PBE gives BaAg2ZrTe4 (Cmm2) (+3% uniaxial strain along [100]) an energy difference ΔE with respect to the unstrained lattice of 2.528 meV/atom and a uniaxial stress (tension positive) of 0.754 GPa.
PBE predicts that GeSi2O6 (C2, monoclinic) (uniaxially strained by +3% along [100]) has an energy difference ΔE with respect to the unstrained lattice of 2.424 meV/atom and a uniaxial stress (tension positive) of 1.907 GPa.
LDA gives Cu2ZnSnSe4 (I-42m, tetragonal) (uniaxially strained by -2% along [001]) an energy difference ΔE with respect to the unstrained lattice of 1.352 meV/atom and a uniaxial stress (tension positive) of -0.925 GPa.
PBE+D3(BJ) predicts that WMoS3Se (P3m1, trigonal) (ε_biax = +0.8% in the (0001) plane) has an energy difference ΔE with respect to the unstrained lattice of 1.827 meV/atom and an average in-plane normal stress (+ tensile, − compressive) of 2.155 GPa.
PET-OMAD-S (machine-learned potential) predicts that Cu3Ti-type Cu3Sn (uniaxially strained by -1% along [001]) has an energy difference ΔE with respect to the unstrained lattice of 0.336 meV/atom and a uniaxial stress (tension positive) of -0.795 GPa.
PBEsol predicts that MgZn5O6 (P3m1, trigonal) (uniaxially strained by +1.5% along [1-100]) has an energy difference ΔE with respect to the unstrained lattice of 0.948 meV/atom and a uniaxial stress (tension positive) of 1.794 GPa.
PBEsol predicts that a sheet of GaSbSe2Te (+1.5% biaxial strain in its plane) has an energy difference ΔE with respect to the unstrained lattice of 3.109 meV/atom and a mean in-plane 2D stress (positive = tensile) of 1.335 N/m.
r²SCAN+rVV10 predicts that antiperovskite Ca3SnO (Pm-3m, cubic) (shear strain of +6.75% between the [001] and [110] directions) has an energy difference ΔE with respect to the unstrained lattice of 17.73 meV/atom and a shear stress τ of 3.812 GPa.
MACE-MPA-0 (machine-learned potential) predicts that MoAg (Cmmm, orthorhombic) (ε_biax = -2% in the (100) plane) has an energy difference ΔE with respect to the unstrained lattice of 2.309 meV/atom and an average in-plane normal stress (+ tensile, − compressive) of -1.120 GPa.
PBEsol gives Sc4HfZrO10 (Amm2, orthorhombic) (ε_biax = -0.5% in the (001) plane) an energy difference ΔE with respect to the unstrained lattice of 0.731 meV/atom and an average in-plane normal stress (+ tensile, − compressive) of -1.504 GPa.
GFN1-xTB (tight binding) predicts that Ga6P2As3Sb (Cm) (+4.5% shear strain between [100] and [010]) has an energy difference ΔE with respect to the unstrained lattice of 3.977 meV/atom and a shear stress τ of 1.169 GPa.
revPBE+D3 gives ordered Mg0.5Zn0.5O (R3m, rhombohedral) (ε_biax = +1.2% in the (0001) plane) an energy difference ΔE with respect to the unstrained lattice of 2.419 meV/atom and an average in-plane normal stress (+ tensile, − compressive) of 2.664 GPa.
MACE-MPA-0 (machine-learned potential) gives Sr3LaTaAl3O12 (Amm2, orthorhombic) (uniaxially strained by -1.6% along [100]) an energy difference ΔE with respect to the unstrained lattice of 2.294 meV/atom and a uniaxial stress (tension positive) of -3.965 GPa.
PET-OMat-S (machine-learned potential) gives ordered Ge0.5Sn0.5C (R3m, rhombohedral) (uniaxially strained by +1.6% along [0001]) an energy difference ΔE with respect to the unstrained lattice of 3.178 meV/atom and a uniaxial stress (tension positive) of 4.271 GPa.
MACE-MPA-0 (machine-learned potential) predicts that CuAu-ordered In0.5Ga0.5Sb (uniaxially strained by +1.2% along [100]) has an energy difference ΔE with respect to the unstrained lattice of 0.808 meV/atom and a uniaxial stress (tension positive) of 0.659 GPa.
PBE+D3(BJ) gives AlBiO3 (R-3) (+1.2% biaxial strain in the (0001) plane) an energy difference ΔE with respect to the unstrained lattice of 2.592 meV/atom and an average in-plane normal stress (+ tensile, − compressive) of 2.609 GPa.
GFN1-xTB (tight binding) gives ordered AlP0.25As0.75 (Pmm2, orthorhombic) (-2.4% (001) biaxial strain, out-of-plane dimension fixed) an energy difference ΔE with respect to the unstrained lattice of 12.36 meV/atom and an average in-plane normal stress (+ tensile, − compressive) of -4.081 GPa.
PET-OMat-S (machine-learned potential) predicts that Ti2WNiSi4 (Pm, monoclinic) (ε_biax = -1.2% in the (001) plane) has an energy difference ΔE with respect to the unstrained lattice of 2.738 meV/atom and an average in-plane normal stress (+ tensile, − compressive) of -2.415 GPa.
MACE-MPA-0 (machine-learned potential) predicts that Sr3ZrTiRuO9 (P3m1, trigonal) (uniaxially strained by -0.8% along [0001]) has an energy difference ΔE with respect to the unstrained lattice of 0.434 meV/atom and a uniaxial stress (tension positive) of -1.320 GPa.
PBEsol gives YAgTe2 (P-421m, tetragonal) (+2% strain along [110], no Poisson relaxation) an energy difference ΔE with respect to the unstrained lattice of 2.912 meV/atom and a uniaxial stress (tension positive) of 1.650 GPa.
PET-OMAD-S (machine-learned potential) predicts that hcp Ag (uniaxially strained by +0.5% along [0001]) has an energy difference ΔE with respect to the unstrained lattice of 0.192 meV/atom and a uniaxial stress (tension positive) of 0.773 GPa.
AM05 gives WO3 (Pm-3m) (+2% biaxial strain in the (001) plane) an energy difference ΔE with respect to the unstrained lattice of 21.59 meV/atom and an average in-plane normal stress (+ tensile, − compressive) of 12.30 GPa.
PBE predicts that LuTiO3Cl (C2/m) (-1.6% biaxial strain in the (010) plane) has an energy difference ΔE with respect to the unstrained lattice of 4.092 meV/atom and an average in-plane normal stress (+ tensile, − compressive) of -2.636 GPa.
PET-MAD-S 1.6 (machine-learned potential) predicts that ordered Sn1.5Ge1.5N4 (P-6, hexagonal) (ε_biax = +1% in the (0001) plane) has an energy difference ΔE with respect to the unstrained lattice of 2.290 meV/atom and an average in-plane normal stress (+ tensile, − compressive) of 2.569 GPa.